Relaxed structures from a DFT study of interstitial H at the perfect 60° dislocation in C (Fd-3m)

They can include metastable forms and reference structures, such as a clean host or a free molecule. Learned potentials proposed many of the starting structures, and made any amorphous part.

The defect in the dipole's cell (C576H, charge +3), relaxed in r2SCAN:
577
Lattice="12.0139 -12.4428 -0.6618 14.2418 12.4428 0.4701 0 0 10.0687" pbc="T T T"
C 15.688 -0.232 -0.05
C 17.049 0.348 -0.068
C 12.982 -10.643 0.026
C 14.509 -10.138 0.043
C 10.178 -2.404 0.028
C 14.499 -2.34 0.022
C 11.557 -1.853 -0.011
C 15.93 -1.789 0.026
C 10.146 -10.106 0.058
C 10.253 -8.563 0.098
C 14.619 -8.584 0.076
C 11.713 -8.054 0.081
C 16.136 -8.089 0.108
C 11.749 -6.507 0.091
C 16.155 -6.505 0.114
C 8.889 -6.013 0.146
C 13.201 -5.988 0.082
C 8.874 -4.511 0.131
C 13.167 -4.431 0.065
C 17.618 -4.364 0.137
C 10.272 -3.952 0.079
C 14.609 -3.901 0.064
C 7.423 -2.122 0.139
C 7.454 -6.498 0.22
C 17.646 -5.975 0.155
C 19.119 -3.787 0.185
C 19.06 -2.164 0.168
C 7.206 -0.683 0.196
C 6.02 -4.048 0.323
C 20.784 -1.671 0.322
C 4.586 -4.479 0.392
C 6.042 -2.592 0.359
C 25.501 -0.263 0.433
C 21.079 -0.128 0.383
C 22.66 0.316 0.446
C 3.332 -1.87 0.52
C 22.922 1.859 0.544
C 3.572 -0.316 0.631
C 0.761 0.251 0.636
C 5.082 0.116 0.694
C 20.243 2.563 0.695
C 20.248 4.024 0.733
C 21.68 4.458 0.667
C 5.441 1.658 0.755
C 18.812 6.477 0.837
C 18.9 2.03 0.859
C 7.202 2.148 0.905
C 7.141 3.773 0.884
C 8.643 4.352 0.931
C 17.399 4.473 0.918
C 8.616 5.964 0.913
C 17.382 5.986 0.909
C 10.333 1.779 1.043
C 11.762 2.329 1.045
C 16.087 2.387 1.03
C 11.653 3.89 1.001
C 15.996 3.931 0.979
C 13.096 4.418 0.999
C 13.063 5.975 0.983
C 10.107 6.494 0.953
C 14.516 6.493 0.971
C 14.552 8.039 0.983
C 10.126 8.079 0.961
C 16.011 8.547 0.964
C 11.645 8.573 0.992
C 11.753 10.126 1.027
C 16.115 10.092 1.007
C 13.281 10.631 1.042
C 9.234 -0.342 1.144
C 10.588 0.22 1.131
C 14.706 1.837 1.072
C 13.517 -0.266 1.181
C 17.92 -0.141 1.238
C 14.912 0.277 1.167
C 10.815 -10.63 1.295
C 12.303 -10.121 1.294
C 12.416 -8.57 1.329
C 13.903 -8.06 1.334
C 13.934 -6.501 1.343
C 11.002 -4.454 1.339
C 15.374 -4.409 1.342
C 12.42 -3.921 1.314
C 12.313 -2.364 1.267
C 16.743 -2.287 1.326
C 9.448 -1.921 1.281
C 13.721 -1.828 1.253
C 19.092 0.669 1.273
C 9.566 -8.037 1.378
C 9.598 -6.517 1.391
C 18.396 -6.506 1.439
C 11.03 -5.996 1.356
C 15.41 -5.984 1.359
C 8.169 -4.053 1.415
C 16.845 -3.859 1.366
C 8.13 -2.586 1.359
C 18.238 -1.69 1.364
C 6.736 -6.008 1.518
C 6.739 -4.532 1.533
C 19.878 -4.323 1.478
C 21.408 -3.825 1.547
C 21.485 -2.25 1.583
C 23.083 -1.778 1.628
C 3.893 -3.946 1.686
C 3.962 -2.429 1.739
C 5.365 -2.014 1.7
C 23.317 -0.235 1.683
C 24.843 0.264 1.701
C 20.51 0.539 1.711
C 22.291 2.414 1.846
C 7.131 -0.624 1.897
C 5.663 -0.499 1.934
C 1.422 -0.276 1.886
C 2.943 0.223 1.91
C 20.87 2.014 1.892
C 22.367 3.932 1.892
C 3.179 1.766 1.962
C 4.772 2.237 2.01
C 4.854 3.813 2.041
C 19.535 4.503 2.045
C 6.384 4.308 2.11
C 19.53 5.983 2.059
C 7.866 6.493 2.147
C 8.036 1.679 2.226
C 18.168 2.459 2.249
C 9.42 3.849 2.219
C 18.128 3.982 2.157
C 10.888 4.399 2.241
C 15.261 4.439 2.236
C 10.853 5.973 2.225
C 15.235 5.98 2.221
C 12.33 6.489 2.239
C 16.667 6.5 2.182
C 12.362 8.048 2.249
C 16.698 8.021 2.2
C 8.342 0.148 2.302
C 12.538 1.815 2.328
C 16.835 1.88 2.3
C 9.519 2.28 2.26
C 13.945 2.35 2.311
C 13.842 3.907 2.264
C 13.849 8.557 2.252
C 13.963 10.107 2.289
C 15.452 10.617 2.288
C 11.347 -0.29 2.423
C 12.739 0.251 2.409
C 12.982 -10.643 2.542
C 10.18 -2.406 2.549
C 14.5 -2.341 2.537
C 11.558 -1.854 2.51
C 15.935 -1.793 2.543
C 15.712 -0.24 2.463
C 17.094 0.345 2.479
C 10.153 -10.105 2.573
C 14.507 -10.137 2.559
C 10.257 -8.561 2.615
C 14.618 -8.583 2.593
C 11.715 -8.053 2.597
C 16.136 -8.089 2.625
C 11.75 -6.507 2.608
C 16.155 -6.504 2.631
C 13.201 -5.988 2.598
C 13.167 -4.431 2.581
C 10.273 -3.954 2.601
C 14.609 -3.902 2.581
C 7.386 -2.043 2.568
C 7.454 -6.499 2.74
C 8.89 -6.016 2.672
C 17.646 -5.975 2.672
C 8.876 -4.518 2.659
C 17.618 -4.365 2.655
C 19.121 -3.788 2.703
C 19.064 -2.16 2.69
C 6.023 -4.027 2.835
C 20.803 -1.673 2.838
C 4.588 -4.467 2.906
C 6.041 -2.554 2.861
C 25.506 -0.264 2.947
C 21.122 -0.132 2.91
C 3.339 -1.87 3.043
C 22.681 0.31 2.951
C 22.935 1.86 3.061
C 3.597 -0.323 3.164
C 5.183 0.117 3.231
C 0.759 0.25 3.151
C 20.226 2.553 3.242
C 21.679 4.457 3.19
C 5.474 1.659 3.277
C 20.243 4.021 3.262
C 7.198 2.142 3.423
C 7.143 3.772 3.404
C 8.643 4.351 3.449
C 17.391 4.494 3.429
C 8.616 5.963 3.432
C 17.379 5.999 3.415
C 18.813 6.487 3.351
C 18.881 2.029 3.532
C 16.079 2.393 3.549
C 11.651 3.889 3.517
C 15.992 3.938 3.489
C 13.094 4.418 3.515
C 13.062 5.975 3.499
C 10.108 6.493 3.47
C 14.515 6.493 3.488
C 14.552 8.04 3.5
C 10.128 8.077 3.478
C 16.011 8.547 3.481
C 11.647 8.571 3.508
C 11.758 10.124 3.542
C 16.118 10.092 3.527
C 10.541 0.218 3.636
C 10.322 1.775 3.558
C 14.701 1.839 3.583
C 11.757 2.326 3.561
C 13.284 10.63 3.557
C 9.145 -0.362 3.652
C 13.516 -0.265 3.688
C 14.906 0.277 3.678
C 10.819 -10.63 3.812
C 12.305 -10.121 3.812
C 12.417 -8.57 3.847
C 12.421 -3.921 3.831
C 12.315 -2.364 3.784
C 16.737 -2.295 3.844
C 9.429 -1.906 3.79
C 13.721 -1.828 3.768
C 17.911 -0.164 3.806
C 13.903 -8.061 3.852
C 9.571 -8.037 3.895
C 9.601 -6.52 3.909
C 13.934 -6.502 3.861
C 11.032 -5.996 3.874
C 15.409 -5.985 3.876
C 11.004 -4.455 3.857
C 15.372 -4.412 3.859
C 8.151 -4.013 3.918
C 16.84 -3.863 3.884
C 8.094 -2.501 3.86
C 18.219 -1.695 3.88
C 18.396 -6.505 3.957
C 6.736 -5.997 4.032
C 6.735 -4.52 4.045
C 19.88 -4.32 3.996
C 21.412 -3.826 4.064
C 21.499 -2.253 4.099
C 23.095 -1.78 4.143
C 3.901 -3.941 4.205
C 5.409 -2.006 4.226
C 23.34 -0.236 4.196
C 24.852 0.263 4.216
C 20.615 0.492 4.181
C 19.134 0.608 4.2
C 3.982 -2.421 4.261
C 1.419 -0.276 4.398
C 2.933 0.222 4.418
C 20.905 2.008 4.4
C 22.31 2.419 4.361
C 22.376 3.935 4.409
C 5.759 -0.532 4.513
C 3.177 1.767 4.473
C 4.773 2.241 4.523
C 4.853 3.815 4.557
C 6.384 4.311 4.627
C 19.526 4.524 4.56
C 19.53 5.997 4.574
C 18.13 2.577 4.729
C 9.418 3.846 4.737
C 18.095 4.042 4.673
C 10.853 5.972 4.742
C 15.234 5.983 4.738
C 7.867 6.494 4.665
C 16.667 6.504 4.7
C 16.701 8.025 4.717
C 8.036 1.657 4.755
C 12.535 1.815 4.843
C 16.81 1.911 4.812
C 9.518 2.272 4.778
C 13.942 2.352 4.827
C 13.84 3.909 4.78
C 10.887 4.397 4.759
C 15.259 4.443 4.754
C 12.33 6.489 4.756
C 12.362 8.047 4.766
C 13.849 8.557 4.769
C 13.962 10.107 4.805
C 15.449 10.616 4.804
C 11.345 -0.29 4.931
C 8.394 0.106 4.89
C 12.737 0.253 4.916
C 11.557 -1.852 5.023
C 15.665 -0.232 4.969
C 17.019 0.331 4.957
C 12.985 -10.643 5.061
C 10.157 -10.105 5.092
C 14.51 -10.138 5.077
C 10.259 -8.561 5.133
C 14.619 -8.584 5.111
C 11.715 -8.053 5.115
C 16.136 -8.089 5.143
C 11.75 -6.506 5.126
C 16.155 -6.504 5.149
C 13.201 -5.988 5.116
C 13.166 -4.431 5.099
C 10.272 -3.951 5.113
C 14.607 -3.902 5.099
C 10.178 -2.403 5.062
C 14.495 -2.342 5.054
C 15.923 -1.791 5.057
C 8.89 -6.01 5.18
C 17.646 -5.974 5.19
C 8.875 -4.509 5.165
C 17.618 -4.363 5.172
C 19.121 -3.783 5.221
C 19.055 -2.158 5.201
C 7.423 -2.121 5.173
C 7.205 -0.682 5.23
C 7.456 -6.492 5.254
C 4.585 -4.473 5.427
C 6.02 -4.045 5.358
C 6.042 -2.59 5.394
C 20.834 -1.666 5.352
C 21.205 -0.125 5.407
C 25.51 -0.264 5.467
C 22.71 0.306 5.469
C 3.331 -1.87 5.555
C 22.943 1.859 5.578
C 3.572 -0.316 5.666
C 5.082 0.116 5.729
C 0.764 0.249 5.671
C 20.226 2.585 5.729
C 21.682 4.466 5.701
C 5.44 1.658 5.789
C 20.247 4.04 5.766
C 19.054 0.676 5.864
C 7.202 2.148 5.939
C 18.843 2.118 5.936
C 7.141 3.773 5.919
C 8.616 5.964 5.949
C 17.373 6.004 5.943
C 18.809 6.486 5.872
C 11.653 3.891 6.035
C 15.986 3.944 6.011
C 8.643 4.352 5.966
C 13.095 4.42 6.033
C 17.384 4.508 5.953
C 13.063 5.976 6.017
C 10.108 6.493 5.988
C 14.515 6.494 6.006
C 14.551 8.04 6.018
C 10.129 8.078 5.996
C 16.01 8.548 5.999
C 11.648 8.571 6.026
C 16.115 10.092 6.042
C 10.332 1.779 6.078
C 14.694 1.843 6.103
C 11.761 2.33 6.079
C 16.071 2.397 6.061
C 11.761 10.124 6.061
C 13.286 10.629 6.076
C 9.234 -0.341 6.179
C 13.508 -0.264 6.211
C 17.856 -0.113 6.239
C 10.588 0.22 6.165
C 14.896 0.28 6.195
C 10.819 -10.63 6.331
C 12.305 -10.121 6.33
C 12.42 -3.921 6.349
C 12.312 -2.363 6.302
C 9.449 -1.92 6.316
C 13.718 -1.827 6.286
C 12.418 -8.57 6.364
C 13.903 -8.06 6.369
C 9.567 -8.037 6.41
C 9.598 -6.516 6.425
C 13.934 -6.501 6.378
C 11.03 -5.995 6.39
C 15.409 -5.983 6.393
C 11.002 -4.454 6.374
C 15.373 -4.408 6.376
C 8.17 -4.051 6.45
C 16.842 -3.856 6.399
C 8.13 -2.585 6.393
C 16.737 -2.282 6.358
C 18.217 -1.665 6.381
C 18.396 -6.504 6.474
C 19.879 -4.317 6.512
C 6.736 -6.003 6.552
C 6.739 -4.53 6.567
C 21.411 -3.823 6.582
C 21.498 -2.249 6.617
C 20.557 0.528 6.602
C 3.893 -3.945 6.723
C 5.365 -2.014 6.735
C 23.095 -1.779 6.663
C 23.342 -0.235 6.718
C 24.851 0.262 6.739
C 3.961 -2.428 6.775
C 7.131 -0.624 6.932
C 1.422 -0.277 6.923
C 2.943 0.222 6.946
C 20.868 2.002 6.892
C 22.292 2.413 6.867
C 22.369 3.932 6.922
C 5.663 -0.499 6.969
C 3.178 1.766 6.997
C 4.772 2.237 7.045
C 4.854 3.813 7.076
C 6.384 4.309 7.145
C 19.528 4.516 7.075
C 19.529 5.991 7.094
C 18.151 2.523 7.223
C 18.106 4.017 7.188
C 7.867 6.495 7.182
C 16.665 6.505 7.221
C 16.697 8.024 7.238
C 8.342 0.148 7.337
C 8.037 1.68 7.261
C 16.817 1.906 7.324
C 9.52 2.28 7.294
C 13.942 2.353 7.346
C 9.42 3.85 7.254
C 13.839 3.909 7.3
C 10.888 4.399 7.276
C 15.258 4.443 7.273
C 10.854 5.973 7.26
C 15.233 5.983 7.258
C 12.33 6.489 7.274
C 12.362 8.048 7.285
C 13.85 8.557 7.289
C 13.963 10.107 7.326
C 15.452 10.616 7.324
C 12.739 0.252 7.444
C 12.536 1.816 7.364
C 11.558 -1.853 7.545
C 11.348 -0.289 7.459
C 15.689 -0.227 7.484
C 17.06 0.356 7.466
C 12.981 -10.643 7.578
C 10.149 -10.106 7.606
C 14.507 -10.137 7.595
C 10.255 -8.562 7.649
C 14.618 -8.583 7.628
C 11.714 -8.054 7.632
C 11.749 -6.507 7.642
C 13.201 -5.988 7.633
C 13.167 -4.43 7.616
C 10.273 -3.954 7.636
C 14.608 -3.901 7.615
C 10.18 -2.405 7.584
C 14.498 -2.339 7.571
C 7.386 -2.043 7.603
C 15.928 -1.785 7.573
C 16.136 -8.088 7.66
C 16.155 -6.503 7.666
C 8.89 -6.017 7.706
C 17.646 -5.973 7.706
C 8.876 -4.518 7.693
C 17.617 -4.36 7.688
C 19.117 -3.777 7.735
C 19.053 -2.14 7.717
H 19.261 0.186 7.701
C 7.454 -6.5 7.773
C 4.588 -4.468 7.943
C 6.023 -4.027 7.87
C 6.041 -2.554 7.896
C 20.811 -1.659 7.864
C 21.14 -0.117 7.913
C 25.503 -0.263 7.988
C 22.677 0.312 7.976
C 3.339 -1.871 8.079
C 22.928 1.858 8.089
C 3.597 -0.323 8.199
C 0.758 0.25 8.19
C 20.223 2.555 8.243
C 21.678 4.456 8.218
C 5.183 0.117 8.266
C 5.474 1.659 8.312
C 20.245 4.021 8.282
C 18.863 2.05 8.441
C 7.143 3.773 8.438
C 18.812 6.486 8.389
C 7.198 2.142 8.457
C 15.991 3.939 8.528
C 8.643 4.352 8.483
C 17.392 4.494 8.466
C 8.616 5.964 8.466
C 13.062 5.975 8.536
C 17.378 5.998 8.459
C 10.107 6.494 8.506
C 14.515 6.493 8.525
C 14.552 8.04 8.537
C 10.127 8.08 8.513
C 16.011 8.547 8.519
C 11.646 8.572 8.545
C 10.322 1.775 8.593
C 14.701 1.842 8.62
C 11.758 2.326 8.597
C 16.078 2.395 8.575
C 11.651 3.889 8.553
C 13.095 4.418 8.551
C 11.756 10.126 8.58
C 16.117 10.092 8.564
C 13.282 10.63 8.596
C 9.145 -0.362 8.688
C 13.52 -0.263 8.728
C 10.542 0.218 8.671
C 14.911 0.282 8.711
C 19.084 0.598 8.656
C 10.811 -10.63 8.848
C 12.302 -10.121 8.847
C 12.316 -2.363 8.819
C 9.429 -1.907 8.824
C 13.723 -1.827 8.804
C 17.842 -0.138 8.831
C 12.415 -8.57 8.881
C 13.902 -8.061 8.886
C 9.567 -8.041 8.928
C 9.599 -6.522 8.943
C 13.933 -6.501 8.895
C 11.031 -5.997 8.908
C 15.409 -5.984 8.91
C 11.004 -4.455 8.891
C 15.372 -4.41 8.893
C 12.422 -3.921 8.866
C 16.839 -3.86 8.917
C 8.094 -2.502 8.895
C 16.735 -2.29 8.877
C 18.207 -1.679 8.914
C 18.395 -6.504 8.99
C 19.877 -4.317 9.028
C 8.15 -4.015 8.952
C 6.736 -6.003 9.065
C 6.735 -4.524 9.079
C 21.407 -3.821 9.099
C 21.487 -2.241 9.133
C 3.901 -3.943 9.241
C 23.08 -1.776 9.182
C 23.306 -0.234 9.237
C 20.533 0.518 9.202
C 3.983 -2.422 9.296
C 5.409 -2.007 9.26
C 24.838 0.266 9.257
C 1.418 -0.275 9.434
C 20.876 1.999 9.421
C 22.293 2.41 9.387
C 22.368 3.929 9.439
C 5.759 -0.533 9.547
C 2.933 0.223 9.454
C 3.177 1.767 9.508
C 4.773 2.241 9.558
C 4.853 3.815 9.591
C 19.531 4.508 9.59
C 19.53 5.986 9.608
C 18.153 2.507 9.731
C 18.112 4.002 9.703
C 6.384 4.311 9.661
C 7.866 6.495 9.698
C 16.67 6.498 9.738
C 8.036 1.657 9.79
C 16.821 1.897 9.845
C 9.518 2.272 9.813
C 9.418 3.846 9.771
C 13.843 3.907 9.817
C 10.887 4.397 9.793
C 15.263 4.439 9.79
C 10.853 5.972 9.777
C 15.236 5.98 9.775
C 12.329 6.489 9.791
C 12.361 8.048 9.801
C 16.702 8.022 9.755
C 13.848 8.557 9.805
C 13.961 10.107 9.842
C 15.448 10.616 9.84
C 8.394 0.105 9.924
C 12.538 1.815 9.88
C 13.947 2.35 9.863
C 11.347 -0.291 9.968
C 12.741 0.252 9.953
